Calculated properties

Calculations on one Ni atom on unsupported monolayer h-BN with one missing B atom (at the relaxed adatom position) with r²SCAN+rVV10 (remark: this method missed its lab check) yield an absolute out-of-plane displacement from the sheet mid-plane of 0.96 Å.
Calculations on Ag single atom on defective free-standing 1H-MoSe<sub>2</sub> monolayer with one missing Mo atom (at the site with the largest binding energy) with r²SCAN+rVV10 yield an absolute out-of-plane displacement from the sheet mid-plane of 0.00 Å, a net atomic charge of Ag from Bader analysis of 0.36 e, a Hirshfeld moment on Ag of 0.41 μB, a total magnetisation of 5 μB and a nearest-neighbour Ag–Se distance of 2.65 Å.